Calculated properties

In experiments on FePt3 (disordered, Fm-3m) at ambient pressure, the saturation moment per atom is 1 μB (disordered by plastic deformation, 24.9 at.% Fe).
Task: estimate the LDA result for L12 FePt3 in Pm-3m (at 10 GPa) (remark: not the ground state).
Answer: net magnetization 1.01 μ_B/atom

Q: What does PBEsol give for tetragonal Ti2ReIr2CoAl2 in P-4m2?
A: The mean atomic volume is 13.6 Å^3/atom.

Task: estimate the HSE06 result for tetragonal ordered Si0.5Sn0.5 in P4122 (+3.6% shear, axes [100] and [001]).
Answer: calculated energy band gap 0.30 eV

Q: What does HSE03 give for rhombohedral Mg4Pt2Ag in R-3m (-2.4% biaxial strain parallel to (0001))?
A: The calculated energy band gap is 0.00 eV.

Q: What does mBEEF give for hexagonal K2AgCuTe2 in P-6m2?
A: The mean atomic volume is 30.9 Å^3/atom.

Task: estimate the PET-OMAD-S (machine-learned potential) result for Li5PS4Cl2 in Amm2 (-1.5% uniaxial strain along [010]).
Answer: mean atomic volume 17.9 Å^3/atom

Q: What does HSE06 give for monoclinic Pd3Mn7 in C2/m (using the Pd3Ni7 cell parameters)?
A: The net magnetization is 2.82 μ_B/atom.

Q: What does PBEsol give for orthorhombic Cd2Al in Immm (using the Ag2Al cell parameters) (remark: doubtful: a control may not isolate what it is meant to, or may not be quite as described)?
A: The DOS within ~0.4 eV of EF is 0.394 states/eV per atom.

Q: What does PBEsol give for tetragonal VZnCd2 in P4/mmm?
A: The reflectivity at 589 nm is 39.41 %, the refractive index n (λ = 589 nm) is 2.997, the optical extinction coefficient at a wavelength of 589 nm is 1.952, the refractive index n (λ = 193 nm) is 0.594 and the optical extinction coefficient at a wavelength of 193 nm is 2.323.

Task: estimate the PBEsol result for tetragonal Ti4RuRh in P4/mmm.
Answer: E_f -0.58 eV/atom

Q: What does HSE06 give for trigonal Ta3Co2Mo4 in P-3m1?
A: The E_f is 0.15 eV/atom.

Task: estimate the OFR2 result for cubic Li2Ti3TaO8 in P4332 (remark: doubtful: it includes the strain energy of another functional's geometry).
Answer: E_f -2.83 eV/atom

Task: estimate the PBEsol result for monoclinic ordered Mg0.2Cd0.4Hg0.4Se in C2/m.
Answer: mean atomic volume 22.4 Å^3/atom

Q: What does HSE12+SOC give for rhombohedral Au2AgSn in R3m (using the Au2CuSn cell parameters)?
A: The calculated energy band gap is 0.00 eV.

Task: estimate the r2SCAN result for orthorhombic Co3Fe3Cu2 in Cmmm.
Answer: DOS within ~0.2 eV of EF 0.567 states/eV per atom, spin polarisation near the Fermi level -57.50 % and maximum spin magnetic moment on a single atom 2.976 μ_B

Task: estimate the r2SCAN result for tetragonal CaIn2As in P4/mmm.
Answer: mean atomic volume 24.7 Å^3/atom